First-principles data

rhombohedral ZrTiGe2 (space group R-3m, no. 166), uniaxial strain ∥ [0001]: -0.8% by revTPSS (remark: doubtful) → average electron speed at the Fermi level 3.935 10⁵ m/s
monoclinic SnGeSi2O8 (space group P2/m, no. 10) by HSE06@PBE → calculated minimum direct band gap 4.388 eV
hexagonal TaSe2 (tantalum(IV) selenide) (space group P6_3/mmc, no. 194) by PBE+D3(BJ) (remark: without LO-TO splitting) → highest Γ-point phonon frequency 264 cm-1
cubic Mg4HfN4 (space group P-43m, no. 215) by TPSS (remark: without LO-TO splitting) → highest Γ-point phonon frequency 665 cm-1
orthorhombic Ga2PAs (space group Pmm2, no. 25) by DFT (LDA) → ρ_calc 4.893 g/cm3, average nearest-neighbor distance 2.368 Å
WMoN2 (space group P3m1), -0.75% biaxial strain in the (0001) plane by PET-OMat-S (machine-learned potential) → elastic strain energy 1.727 meV/atom, average in-plane stress (σxx + σyy)/2 (tensile > 0) -3.566 GPa
monoclinic Li2VGaO4 (space group P2/m, no. 10) by DFT (PBE) → magnetic moment 0.25 μB/atom
ε-iron monosilicide, (111) plane strained biaxially by -1% by DFT (PBEsol) → lowest optical-branch frequency at the BZ center (negative for an imaginary mode) 213.7 cm-1
tetragonal OsTcO6 (space group P4/mmm, no. 123), under 8 GPa by RPBE → D(E) averaged from about 0.2 eV below to about 0.2 eV above EF 0.296 states/eV per atom
cubic Si7Ge (space group P-43m, no. 215) by PET-MAD-S 1.6 (machine-learned potential) → bulk modulus B 85 GPa
R8 elemental silicon by DFT (r2SCAN) → bulk modulus B 87 GPa; vs experimental value: bulk modulus = 108 GPa (Si-XII (r8), pressure derivative fixed at 5, compression)
tetragonal SrInSi2 (space group P4/mmm, no. 123), under 0.5 GPa by revPBE → D(E) averaged from about 0.2 eV below to about 0.2 eV above EF 0.459 states/eV per atom
hexagonal WSiC2 (space group P6_3mc, no. 186), (0001) plane strained biaxially by -1.5% by PET-OMat-S (machine-learned potential) (remark: without LO-TO splitting) → highest Γ-point phonon frequency 846 cm-1
rhombohedral Nb2CN (space group R-3m, no. 166) by DFT (r2SCAN) → V/N 11.1 Å3/atom
tetragonal HfNbN2 (space group P4/mmm, no. 123) by DFT (PBEsol) → lattice parameter along the a axis 3.135 Å, c lattice constant 4.440 Å, ρ_calc 11.39 g/cm3, average nearest-neighbor distance 2.217 Å, shortest bond length from Hf to its first coordination sphere 2.217 Å, maximum first-shell Hf–neighbour separation r_max 2.220 Å
β-GaS (space group P63/mmc), +3% biaxial strain in the (0001) plane by vdW-DF-C09 → lowest optical-branch frequency at the BZ center (negative for an imaginary mode) 28.39 cm-1